Relaxed structures from a DFT study of Ga on Si's site at the Si core of the 30° Shockley partial in SiC (F-43m)

They can include metastable forms and reference structures, such as a clean host or a free molecule. Learned potentials proposed many of the starting structures, and made any amorphous part.

The defect in the dipole's cell (C288GaSi287, charge -1), relaxed in r2SCAN:
576
Lattice="16.4965 -15.1155 0.7512 15.6266 15.1155 -0.6638 0 0 12.3218" pbc="T T T"
C 9.601 7.228 -0.273
Si 20.336 5.35 -0.167
C 20.322 7.225 -0.172
Si 11.402 7.85 -0.189
Si 22.086 7.858 -0.227
C 11.422 9.747 -0.168
C 16.854 2.196 -0.055
Si 13.266 2.821 -0.092
Si 18.617 2.836 -0.081
C 13.208 4.693 -0.143
C 18.572 4.713 -0.125
Si 14.988 5.344 -0.123
C 14.88 7.187 -0.134
Ga 16.766 7.849 -0.131
C 16.771 9.847 -0.1
Si 13.225 10.366 -0.107
Si 18.537 10.372 -0.121
C 18.579 12.265 -0.07
Si 11.665 0.298 0.041
Si 16.936 0.314 0.03
C 13.269 12.263 -0.037
Si 15.07 12.901 -0.018
C 9.973 -0.366 0.115
Si 9.986 -2.254 0.229
Si 20.633 -2.188 0.179
C 22.519 -5.334 0.318
C 24.322 -2.761 0.333
Si 8.249 -4.817 0.367
Si 24.316 -4.682 0.387
C 8.273 -2.996 0.361
C 6.463 -5.392 0.454
Si 4.707 -2.229 0.549
Si 26.152 -2.175 0.653
C 4.738 -0.331 0.66
Si 3.048 0.32 0.745
C 31.683 -0.315 0.844
Si 29.93 0.318 0.896
C 3.236 2.213 0.914
C 26.304 -0.285 0.954
Si 5.057 2.82 0.974
Si 26.523 2.895 1.136
C 5.096 4.714 1.058
C 26.546 4.766 1.169
Si 6.902 5.319 1.19
Si 8.706 7.872 1.242
C 7.368 -0.503 1.261
C 8.783 2.144 1.317
C 24.752 2.347 1.256
C 10.519 4.699 1.329
Si 22.993 5.389 1.287
C 22.986 7.255 1.295
Si 10.563 2.809 1.383
Si 21.27 2.847 1.401
C 15.903 4.711 1.425
C 21.237 4.727 1.365
Si 12.31 5.334 1.379
Si 17.685 5.346 1.428
C 12.283 7.224 1.374
Si 14.082 7.842 1.395
Si 19.429 7.84 1.392
C 14.105 9.741 1.433
C 19.43 9.73 1.399
Si 15.898 10.381 1.439
C 23.088 -0.311 1.49
Si 19.601 0.321 1.55
C 14.18 2.193 1.472
C 19.517 2.202 1.464
Si 15.952 2.832 1.471
C 17.71 7.187 1.495
C 15.928 12.278 1.52
Si 17.719 12.897 1.496
C 12.524 -0.326 1.619
C 17.845 -0.319 1.583
Si 9 0.268 1.571
Si 14.28 0.312 1.582
Si 24.728 0.528 1.591
C 14.401 -12.9 1.693
Si 16.185 -12.271 1.672
C 16.23 -10.38 1.731
Si 18.017 -9.754 1.742
Si 16.22 -4.718 1.738
C 16.173 -2.834 1.688
Si 12.609 -2.209 1.706
Si 17.942 -2.202 1.683
Si 12.69 -9.736 1.779
C 12.692 -7.855 1.797
C 18.031 -7.863 1.765
Si 14.465 -7.23 1.765
Si 19.819 -7.238 1.8
C 14.446 -5.347 1.753
C 19.811 -5.347 1.781
Si 10.886 -4.735 1.816
Si 21.598 -4.712 1.829
C 10.855 -2.853 1.781
C 21.557 -2.824 1.763
Si 7.357 -2.305 1.842
Si 23.335 -2.159 1.785
C 23.412 -7.886 1.919
Si 9.135 -7.248 1.896
C 9.125 -5.379 1.909
C 25.219 -5.331 1.964
Si 5.57 -4.767 2.008
C 5.591 -2.892 2.038
Si 27.028 -4.729 2.112
Si 5.797 0.274 2.115
C 27.066 -2.833 2.188
Si 28.887 -2.217 2.262
C 2.19 -0.32 2.279
Si 0.442 0.316 2.328
C 29.031 -0.32 2.415
Si 27.298 0.324 2.504
C 5.988 2.155 2.505
C 27.379 2.226 2.646
Si 25.661 5.386 2.732
Si 7.815 2.744 2.78
Si 23.89 2.948 2.825
C 7.81 4.663 2.767
C 23.879 4.799 2.815
Si 9.604 5.32 2.841
C 9.599 7.228 2.811
C 22.165 2.223 2.94
C 13.218 4.707 2.938
Si 20.344 5.349 2.916
C 14.987 7.224 2.946
C 20.344 7.229 2.917
Si 11.397 7.853 2.894
Si 22.1 7.865 2.856
C 11.418 9.751 2.914
Si 22.224 0.332 3.04
C 11.482 2.183 2.966
C 16.857 2.196 3.024
Si 13.267 2.822 2.99
Si 18.623 2.827 3.003
C 18.582 4.698 2.965
Si 15.006 5.34 2.954
Si 16.783 7.842 2.952
C 16.777 9.741 2.976
Si 13.22 10.368 2.971
Si 18.555 10.362 2.954
C 13.259 12.265 3.048
C 18.6 12.26 3.008
C 15.192 -0.321 3.128
C 20.487 -0.312 3.118
Si 11.585 0.303 3.133
Si 16.945 0.314 3.109
Si 15.057 12.904 3.066
C 17.059 -12.901 3.202
Si 18.855 -12.275 3.213
C 13.511 -2.84 3.245
C 18.854 -2.833 3.249
Si 15.272 -2.204 3.216
C 9.791 -0.343 3.216
Si 13.529 -12.264 3.252
C 13.567 -10.374 3.303
C 18.904 -10.382 3.284
Si 20.7 -9.763 3.339
Si 15.346 -9.748 3.281
C 15.355 -7.86 3.302
Si 11.803 -7.235 3.35
Si 17.135 -7.234 3.302
C 11.787 -5.357 3.341
C 17.12 -5.346 3.288
Si 13.552 -4.722 3.294
Si 18.902 -4.719 3.304
Si 9.943 -2.219 3.314
Si 20.63 -2.194 3.264
C 10.035 -7.865 3.41
C 20.719 -7.865 3.355
Si 22.515 -7.239 3.431
C 22.521 -5.33 3.398
C 24.331 -2.751 3.41
C 6.458 -5.374 3.534
Si 8.216 -4.736 3.453
Si 24.319 -4.678 3.466
C 8.181 -2.818 3.453
Si 4.766 -2.245 3.623
Si 26.181 -2.186 3.73
C 4.947 -0.349 3.715
Si 3.146 0.303 3.807
C 31.653 -0.315 3.934
C 26.421 -0.317 4.046
Si 29.906 0.32 3.988
Si 24.775 0.526 3.956
C 3.26 2.2 3.988
Si 5.072 2.809 4.048
C 5.102 4.709 4.131
Si 26.538 2.902 4.222
C 24.782 2.341 4.342
C 26.552 4.771 4.25
Si 6.904 5.318 4.266
Si 8.705 7.873 4.322
C 8.75 2.127 4.417
C 10.516 4.693 4.411
C 21.24 4.726 4.447
Si 22.995 5.391 4.374
C 12.3 7.223 4.445
C 22.992 7.257 4.378
C 14.183 2.195 4.55
C 19.516 2.197 4.547
Si 10.552 2.797 4.471
Si 21.269 2.845 4.485
C 15.905 4.71 4.506
Si 12.312 5.331 4.461
Si 17.682 5.339 4.496
C 17.659 7.222 4.501
Si 14.096 7.849 4.48
Si 19.433 7.844 4.46
C 14.105 9.741 4.511
C 19.429 9.727 4.483
Si 15.895 10.366 4.522
C 23.198 -0.275 4.596
Si 14.284 0.311 4.644
Si 19.591 0.317 4.641
Si 15.955 2.828 4.551
C 15.934 12.261 4.584
Si 17.722 12.893 4.568
C 12.533 -0.327 4.667
C 17.838 -0.32 4.668
C 14.393 -12.899 4.774
Si 16.179 -12.27 4.753
C 16.228 -10.378 4.812
Si 18.015 -9.751 4.823
C 18.031 -7.86 4.846
Si 14.466 -7.229 4.847
C 14.446 -5.346 4.836
Si 16.219 -4.718 4.82
C 10.857 -2.857 4.836
C 16.172 -2.834 4.771
C 21.574 -2.811 4.843
Si 12.61 -2.211 4.773
Si 17.94 -2.202 4.766
Si 8.928 0.262 4.823
Si 12.694 -9.733 4.861
C 12.694 -7.853 4.88
Si 19.82 -7.235 4.881
C 19.814 -5.342 4.861
Si 10.889 -4.737 4.883
Si 21.604 -4.705 4.909
Si 23.364 -2.141 4.872
C 23.412 -7.886 4.999
Si 9.139 -7.25 4.959
C 9.128 -5.383 4.955
C 25.217 -5.33 5.045
Si 5.571 -4.772 5.101
Si 7.335 -2.298 5.103
Si 27.025 -4.728 5.197
C 5.577 -2.902 5.15
C 27.06 -2.834 5.282
C 2.201 -0.322 5.322
Si 28.878 -2.211 5.351
Si 0.449 0.316 5.384
Si 5.719 0.289 5.368
C 29.005 -0.314 5.519
Si 27.251 0.336 5.604
C 5.955 2.178 5.603
C 7.34 -0.49 5.682
C 27.378 2.231 5.732
C 7.806 4.673 5.848
Si 25.658 5.388 5.812
Si 7.797 2.76 5.871
Si 23.897 2.906 5.894
C 23.885 4.777 5.89
Si 9.605 5.323 5.922
C 9.605 7.23 5.888
Si 22.095 7.858 5.933
C 11.5 2.186 6.045
C 22.164 2.222 6.016
C 13.223 4.711 6.018
C 18.577 4.709 6.036
Si 15.007 5.34 6.039
Si 20.343 5.345 5.994
C 14.986 7.225 6.028
C 20.328 7.223 5.988
Si 16.771 7.847 6.032
Si 11.406 7.853 5.972
C 11.423 9.749 5.993
Si 18.547 10.358 6.038
Si 22.259 0.342 6.103
C 16.855 2.196 6.106
Si 13.274 2.827 6.069
Si 18.621 2.829 6.08
C 16.77 9.737 6.058
Si 13.222 10.369 6.054
C 18.569 12.247 6.09
C 13.268 12.263 6.124
Si 15.069 12.896 6.143
C 15.175 -0.32 6.211
C 20.505 -0.309 6.181
Si 11.668 0.301 6.202
Si 16.937 0.313 6.191
C 17.062 -12.902 6.276
Si 13.527 -12.265 6.337
Si 18.859 -12.276 6.287
C 13.501 -2.835 6.327
C 18.858 -2.831 6.327
Si 15.265 -2.203 6.297
Si 20.634 -2.19 6.339
C 9.975 -0.362 6.276
C 13.568 -10.375 6.386
C 18.905 -10.383 6.358
Si 20.702 -9.767 6.415
Si 15.346 -9.748 6.362
C 15.356 -7.86 6.383
C 20.719 -7.869 6.434
Si 11.8 -7.23 6.431
Si 17.136 -7.233 6.383
C 11.778 -5.35 6.423
C 17.122 -5.346 6.368
Si 13.547 -4.719 6.375
Si 18.903 -4.718 6.384
Si 9.988 -2.252 6.39
C 10.029 -7.853 6.491
Si 22.513 -7.242 6.511
C 22.518 -5.334 6.479
Si 8.252 -4.816 6.527
Si 24.315 -4.682 6.548
C 8.274 -2.995 6.522
C 24.321 -2.761 6.494
C 6.465 -5.393 6.614
Si 4.704 -2.237 6.709
Si 26.15 -2.174 6.814
C 4.735 -0.338 6.82
Si 3.047 0.317 6.905
C 31.683 -0.319 7.005
C 26.303 -0.285 7.115
Si 29.929 0.317 7.057
C 3.236 2.211 7.074
Si 5.057 2.82 7.135
C 5.096 4.714 7.219
Si 26.524 2.895 7.298
C 26.547 4.766 7.33
C 7.368 -0.502 7.421
C 24.753 2.347 7.418
Si 6.903 5.319 7.35
Si 22.997 5.387 7.446
Si 8.706 7.872 7.401
C 8.785 2.145 7.478
Si 10.566 2.811 7.545
C 10.524 4.702 7.489
C 21.241 4.724 7.523
Si 12.316 5.336 7.543
C 12.302 7.226 7.525
C 22.993 7.255 7.453
Si 19.434 7.846 7.539
C 14.181 2.195 7.633
C 19.52 2.196 7.622
Si 15.954 2.828 7.634
Si 21.273 2.844 7.561
C 15.905 4.71 7.587
Si 17.682 5.339 7.576
C 17.66 7.222 7.554
Si 14.097 7.85 7.57
C 14.105 9.742 7.593
C 19.431 9.729 7.56
Si 15.895 10.366 7.613
C 17.846 -0.32 7.744
C 23.089 -0.311 7.652
Si 9.001 0.269 7.732
Si 14.28 0.312 7.743
Si 19.602 0.317 7.71
C 15.932 12.262 7.67
Si 17.719 12.892 7.659
Si 16.185 -12.271 7.833
C 16.173 -2.834 7.849
Si 17.943 -2.202 7.844
C 12.525 -0.325 7.78
Si 24.728 0.528 7.753
C 14.402 -12.901 7.854
C 16.23 -10.38 7.892
Si 18.017 -9.754 7.903
Si 12.691 -9.736 7.941
C 18.031 -7.863 7.926
Si 14.465 -7.23 7.927
C 14.447 -5.347 7.914
C 19.81 -5.347 7.942
Si 16.22 -4.718 7.899
C 10.856 -2.852 7.942
C 21.557 -2.824 7.925
Si 12.609 -2.209 7.867
Si 23.335 -2.159 7.946
C 12.692 -7.855 7.959
Si 19.818 -7.238 7.961
Si 10.887 -4.734 7.977
Si 21.598 -4.713 7.99
Si 7.357 -2.305 8.002
C 23.412 -7.886 8.079
Si 9.139 -7.248 8.056
C 9.127 -5.379 8.07
C 25.219 -5.33 8.125
Si 5.574 -4.767 8.171
C 5.59 -2.893 8.198
Si 27.028 -4.727 8.273
C 27.065 -2.833 8.348
Si 5.796 0.272 8.276
Si 28.885 -2.217 8.424
C 2.189 -0.324 8.438
Si 0.442 0.317 8.487
C 29.03 -0.32 8.576
Si 27.297 0.324 8.665
C 5.987 2.154 8.665
C 27.379 2.226 8.807
Si 7.815 2.744 8.941
C 7.81 4.663 8.927
Si 25.661 5.386 8.893
Si 23.89 2.948 8.986
C 23.879 4.8 8.976
Si 9.605 5.32 9.001
C 9.6 7.228 8.965
Si 22.1 7.865 9.008
C 11.482 2.183 9.127
C 22.165 2.223 9.102
C 13.219 4.707 9.1
C 18.583 4.696 9.106
Si 15.006 5.34 9.124
Si 20.344 5.348 9.07
C 14.987 7.224 9.11
C 20.343 7.228 9.059
Si 16.783 7.841 9.112
Si 11.398 7.853 9.051
C 16.777 9.74 9.14
C 11.419 9.752 9.073
Si 13.221 10.369 9.139
Si 18.556 10.362 9.123
Si 22.224 0.332 9.202
C 16.857 2.195 9.185
Si 13.267 2.822 9.153
Si 18.623 2.827 9.155
C 13.259 12.266 9.206
C 18.6 12.26 9.169
Si 15.057 12.905 9.223
C 15.192 -0.322 9.288
C 20.487 -0.312 9.279
Si 11.585 0.303 9.295
Si 16.945 0.314 9.27
C 17.06 -12.901 9.361
Si 13.529 -12.264 9.413
Si 18.856 -12.274 9.373
C 18.904 -10.382 9.444
Si 15.346 -9.748 9.442
C 17.12 -5.346 9.449
C 13.511 -2.84 9.406
C 18.854 -2.833 9.41
Si 15.272 -2.204 9.377
Si 20.63 -2.194 9.425
C 9.791 -0.343 9.377
C 13.567 -10.374 9.465
Si 20.701 -9.763 9.499
C 15.355 -7.86 9.463
C 20.72 -7.865 9.516
Si 11.803 -7.235 9.511
Si 17.135 -7.234 9.463
C 11.787 -5.357 9.502
Si 13.552 -4.722 9.455
Si 18.902 -4.719 9.465
Si 9.943 -2.219 9.475
C 10.035 -7.865 9.571
Si 22.515 -7.239 9.592
C 22.521 -5.33 9.559
Si 8.216 -4.736 9.614
Si 24.319 -4.678 9.628
C 8.181 -2.818 9.613
C 24.331 -2.75 9.571
C 6.458 -5.374 9.695
Si 4.765 -2.245 9.786
Si 26.181 -2.186 9.892
C 4.947 -0.348 9.876
Si 3.146 0.304 9.968
C 31.653 -0.313 10.087
Si 29.906 0.32 10.147
Si 24.774 0.527 10.118
C 3.26 2.2 10.148
C 26.42 -0.317 10.208
Si 5.072 2.81 10.208
C 5.102 4.709 10.291
Si 26.537 2.902 10.383
C 26.552 4.771 10.412
Si 6.905 5.318 10.427
C 24.782 2.341 10.504
Si 22.991 5.392 10.534
C 22.985 7.257 10.537
Si 8.706 7.872 10.481
C 8.748 2.125 10.577
Si 10.55 2.795 10.632
Si 21.266 2.848 10.645
C 10.512 4.69 10.571
C 21.235 4.728 10.606
Si 12.307 5.329 10.624
Si 17.686 5.344 10.643
C 12.282 7.221 10.595
C 17.71 7.184 10.559
Si 19.43 7.838 10.609
C 19.428 9.727 10.646
C 14.182 2.193 10.711
C 19.513 2.202 10.706
Si 15.954 2.832 10.713
C 15.904 4.71 10.668
Si 14.082 7.84 10.655
C 14.106 9.741 10.672
Si 15.898 10.381 10.697
C 15.93 12.28 10.735
Si 17.721 12.898 10.731
C 12.532 -0.329 10.828
C 17.837 -0.319 10.829
C 23.198 -0.274 10.757
Si 14.284 0.311 10.805
Si 19.589 0.321 10.801
C 14.393 -12.898 10.935
Si 16.179 -12.269 10.914
C 16.172 -2.834 10.932
Si 12.609 -2.212 10.934
Si 17.94 -2.201 10.927
C 16.228 -10.378 10.973
Si 18.015 -9.751 10.984
Si 12.693 -9.733 11.022
C 12.693 -7.853 11.041
C 18.031 -7.86 11.006
Si 14.465 -7.229 11.009
Si 19.82 -7.235 11.042
C 14.446 -5.346 10.997
C 19.814 -5.342 11.022
Si 10.888 -4.738 11.044
Si 16.219 -4.718 10.981
C 10.856 -2.858 10.997
C 21.574 -2.81 11.004
Si 23.364 -2.141 11.034
Si 8.927 0.26 10.984
Si 9.135 -7.25 11.119
C 9.127 -5.383 11.116
Si 21.605 -4.705 11.071
C 23.413 -7.887 11.158
C 25.218 -5.33 11.206
Si 5.567 -4.772 11.263
C 5.578 -2.901 11.311
Si 7.335 -2.298 11.264
Si 27.026 -4.729 11.359
C 27.061 -2.834 11.443
Si 28.88 -2.211 11.512
C 2.202 -0.317 11.482
Si 0.449 0.317 11.543
Si 5.72 0.292 11.529
C 29.006 -0.313 11.679
C 7.34 -0.49 11.843
Si 27.252 0.336 11.765
C 5.955 2.18 11.763
C 27.378 2.231 11.893
Si 7.796 2.759 12.032
C 7.804 4.672 12.009
Si 25.655 5.388 11.973
Si 23.895 2.907 12.055
C 23.881 4.779 12.051
Si 9.602 5.322 12.083
C 11.494 2.178 12.205
C 22.161 2.225 12.177
C 20.504 -0.306 12.343
Si 22.258 0.344 12.264
C 17.062 -12.901 12.436
Si 18.859 -12.275 12.448
C 15.175 -0.32 12.372
Si 13.527 -12.265 12.498
C 13.568 -10.375 12.546
C 18.906 -10.383 12.519
Si 15.346 -9.748 12.523
C 15.356 -7.86 12.544
Si 17.136 -7.233 12.543
C 17.122 -5.346 12.529
Si 13.547 -4.719 12.536
Si 18.903 -4.717 12.545
C 13.501 -2.836 12.488
C 18.857 -2.831 12.488
Si 15.265 -2.203 12.458
Si 20.702 -9.767 12.576
C 20.72 -7.868 12.595
Si 11.798 -7.231 12.592
C 11.777 -5.35 12.584
C 10.025 -7.853 12.652
Si 22.515 -7.242 12.672
